Computed values

Within WC, GaAl₂BSb₄ [Amm2] is found to have a ΔHf of 0.12 eV/atom. Within hybrid DFT (HSE06), Rb2CdZn2O4 [C2/m] is found to have a ΔHf of -1.28 eV/atom. AgAsO3 [C2/m] was studied in DFT (PBEsol), where its softest optical mode frequency at q = 0 (negative if unstable) equals 55.85 cm^-1. Within DFT (PBEsol), CuAg2VTe4 [P-42m] (remark: doubtful: the cell and its end members may not have kept one structure) is found to have an alloy formation enthalpy from the P4̄3m parent compounds Cu₃VTe₄ and Ag₃VTe₄ of -4.905 meV atom⁻¹. Sr₂Pd₃ [Immm] was studied in PBEsol+SOC, where its DOS near EF (about ±0.2 eV) equals 0.357 states/eV per atom. Within DFT (PBEsol), InGaAl₃P₅ [R3m] (remark: doubtful) is found to have an orientationally averaged electronic relative permittivity εr,∞ of 9.236 and a zero-frequency electronic refractive index (directional average) of 3.039. Nb2SeS3 [P-3m1] was studied in rev-vdW-DF2 (remark: doubtful: it includes the strain energy of another functional's geometry), where its alloy formation enthalpy from the P3̄m1 parent compounds NbSe₂ and NbS₂ equals -1.022 meV atom⁻¹. Within hybrid DFT (HSE06), Mg₄PdCu [I422] (remark: without LO-TO splitting) is found to have an ω_max(Γ) of 259 cm^-1. Ba3Y [Fm-3m] was studied in DFT (PBEsol), where its DOS near EF (about ±0.2 eV) equals 1.223 states/eV per atom, its mean magnitude of the group velocity on the Fermi surface equals 2.870 10⁵ m/s, its ħω_p (directional average) equals 2.634 eV and its orientationally averaged ρλ figure of merit equals 25.39 10⁻¹⁶ Ω m². cadmium hafnate [R3c] was studied in MACE-MPA-0 (machine-learned potential), where its maximum zone-centre phonon frequency ω_max of the modelled cell equals 738.9 cm^-1. Mn₂FeIn [F4̄3m] was studied in AM05 (remark: not the ground state), where its ΔHf equals 0.32 eV/atom. Within DFT (LDA), CoAgTe4 [P2/m] (at 1 GPa) is found to have a volume per atom of 23.6 Å³/atom. K3Bi3Te2SSe3 [Cm] was studied in DFT (PBEsol), where its ΔHf equals -0.72 eV/atom. Within DFT (PBEsol), potassium thiogallate [I4/mcm] is found to have a ΔHf of -1.04 eV/atom. Within DFT (LDA), Sr2PdIn3 [Cm] (remark: doubtful: it includes the strain energy of another functional's geometry) is found to have a ΔHf of -0.58 eV/atom. Within hybrid DFT (HSE06), BaCu₂As₂ [P4/mmm] is found to have a DOS near EF (about ±0.2 eV) of 0.306 states/eV per atom. Within PET-OMAD-S (machine-learned potential), BaMgIn₃ [I4mm] is found to have a softest optical mode frequency at q = 0 (negative if unstable) of 43.63 cm^-1. Within HSEsol, HfAu2CuZn2 [C2/m] is found to have a DOS near EF (about ±0.4 eV) of 0.394 states/eV per atom. MgRuPtAl [F4̄3m] was studied in DFT (r2SCAN), where its DOS near EF (about ±0.2 eV) equals 0.295 states/eV per atom, its mean magnitude of the group velocity on the Fermi surface equals 8.343 10⁵ m/s, its ħω_p (directional average) equals 6.208 eV and its orientationally averaged ρλ figure of merit equals 10.82 10⁻¹⁶ Ω m². Within DFT (r2SCAN), zinc-blende BeSe [F-43m] (-1.5% biaxial strain in the (001) plane) is found to have a density ρ of 4.316 g/cm^3, a mean NN distance of 2.224 Å, a shortest center-to-vertex distance in the Be coordination polyhedron of 2.224 Å, a maximum distance from Be to its first-shell neighbors of 2.224 Å and a (001) out-of-plane strain of 1.165 %. When unstrained BeSe (sphalerite, F-43m) is measured, the density is 4.315 g/cm³. ilmenite-type calcium stannate (biaxial ε∥ = +1%, (0001) plane) was studied in DFT (PBEsol) (remark: without LO-TO splitting), where its ω_max(Γ) equals 591 cm^-1. Al₃P₂Sb [Imm2] was studied in DFT (PBEsol), where its S-wave velocity of the polycrystalline material equals 3.495 km/s and its Debye temperature from elastic constants equals 407.2 K. Within DFT (r2SCAN), MgGaAsO [Pca2₁] is found to have a lattice constant a of 6.244 Å, a b lattice parameter of 7.187 Å, a cell length c of 6.005 Å, a density ρ of 4.559 g/cm^3, a mean NN distance of 2.102 Å and an average Ga nearest-neighbor distance of 1.971 Å. Within hybrid DFT (HSE06), Ba₃In₄O₉ [R3̄] is found to have a theoretical direct band gap of 3.082 eV.